When the etch step (*O)SiF3 + H2O(g) → *OH + SiF3(OH)(g) (H2O breaking the last Si-O back bond; once the site has reacted with 1 HF) on amorphous SiO2 with 4.1 F per nm² (at the Si that starts bonded to F at 1.56, F at 1.57, F at 1.57 and O at 1.61 Å, whose 1.61 Å bond breaks, 1.45 nm² cell) is calculated with transition-state theory on HSE06-D3(BJ)//r2SCAN+rVV10 with a ωB97M-V cluster correction (remark: r2SCAN+rVV10 missed its lab check on barriers; one patch of a glass that a learned potential made; one site of one small amorphous model; the surface is metastable, as it has a lower form), the log10 of the forward rate per vacant site (s⁻¹) from the gas at a reactant partial pressure of 1 Torr and 25 °C is -9.5, the log10 of the forward rate per vacant site (s⁻¹) from the gas at a reactant partial pressure of 1 Torr and 250 °C is -4.6, the log10 of the forward rate per vacant site (s⁻¹) from the gas at a reactant partial pressure of 1 Torr and 600 °C is -1.8, the log10(k/s⁻¹) for barrier crossing from the adsorbed state at 25 °C is -3.4 and the log10(k/s⁻¹) for barrier crossing from the adsorbed state at 250 °C is 3.2. We ran transition-state theory on rev-vdW-DF2//r2SCAN+rVV10 on the etch step (*Si)(*SiH)2SiH + MeOH(g) → (*Si)(*SiH)2Si(OCH3) + H2(g) (MeOH replacing H) on Si(110), with one H on each top Si atom (1.25 nm² cell) (remark: r2SCAN+rVV10 missed its lab check on barriers) and found that its log10 of the forward rate per vacant site (s⁻¹) from the gas at a reactant partial pressure of 1 Torr and 25 °C is -18.1, its log10 of the forward rate per vacant site (s⁻¹) from the gas at a reactant partial pressure of 1 Torr and 250 °C is -9.5, its log10 of the forward rate per vacant site (s⁻¹) from the gas at a reactant partial pressure of 1 Torr and 600 °C is -4.8, its log10(k/s⁻¹) for barrier crossing from the adsorbed state at 25 °C is -11.1 and its log10(k/s⁻¹) for barrier crossing from the adsorbed state at 250 °C is -1.4. We ran transition-state theory on rev-vdW-DF2//r2SCAN+rVV10 on the etch step (*Ge)2(*GeH)GeH + H2O(g) → (*Ge)2GeH(OH) + *GeH2 (H2O breaking the Ge-Ge dimer bond) on H-terminated Ge(100)-(2×1) (one H per dimer atom) (supercell cross-section 1.28 nm²) (remark: r2SCAN+rVV10 missed its lab check on barriers) and found that its log10 of the forward rate per vacant site (s⁻¹) from the gas at a reactant partial pressure of 1 Torr and 25 °C is -14.0, its log10 of the forward rate per vacant site (s⁻¹) from the gas at a reactant partial pressure of 1 Torr and 250 °C is -6.6, its log10 of the forward rate per vacant site (s⁻¹) from the gas at a reactant partial pressure of 1 Torr and 600 °C is -2.5 and its log10(k/s⁻¹) for barrier crossing from the adsorbed state at 25 °C is -6.8. We ran transition-state theory on HSE06-D3(BJ)//r2SCAN+rVV10 with a ωB97M-V cluster correction on the etch step (*N)2(*NH)SiF + H2O(g) → (*N)2SiF(OH)···*NH2 (H2O adding across the Si-N back bond (to *NH); biaxially strained by +4%) on (0001) face of beta-Si3N4 carrying 6.0 NH2 and 6.0 NH groups per square nanometer (supercell cross-section 1.62 nm²) (remark: r2SCAN+rVV10 missed its lab check on barriers) and found that its log10 of the forward rate per vacant site (s⁻¹) from the gas at a reactant partial pressure of 1 Torr and 25 °C is -18.6, its log10 of the forward rate per vacant site (s⁻¹) from the gas at a reactant partial pressure of 1 Torr and 250 °C is -10.0, its log10 of the forward rate per vacant site (s⁻¹) from the gas at a reactant partial pressure of 1 Torr and 600 °C is -5.3, its log10(k/s⁻¹) for barrier crossing from the adsorbed state at 25 °C is -15.3, its log10(k/s⁻¹) for barrier crossing from the adsorbed state at 250 °C is -4.3 and its log10(k/s⁻¹) for barrier crossing from the adsorbed state at 600 °C is 1.6. We ran transition-state theory on HSE06-D3(BJ)//r2SCAN+rVV10 on the reaction SiH3CH3(g) → SiH2CH3* + H* (dissociative adsorption) at the two atoms of one dimer (bare Si and bare Si) on clean Si(001)-2×1, with one Ge atom in the nearest like top site that isn't bonded to the site (2.36 nm² cell) (remark: r2SCAN+rVV10 missed its lab check on barriers) and found that its log10 of the rate in s⁻¹ per unoccupied site for gas-phase reactant at 1 Torr crossing the barrier at 400 °C is 4.2, its log10 of the rate in s⁻¹ per unoccupied site for gas-phase reactant at 1 Torr crossing the barrier at 600 °C is 3.7, its log10 of the rate in s⁻¹ per unoccupied site for gas-phase reactant at 1 Torr crossing the barrier at 800 °C is 3.5, its log10 of the rate in s⁻¹ per unoccupied site for gas-phase reactant at 1 Torr crossing the barrier at 1000 °C is 3.3, its log10(k/s⁻¹) from the adsorbed state at 400 °C is 9.6 and its log10(k/s⁻¹) from the adsorbed state at 600 °C is 10.2.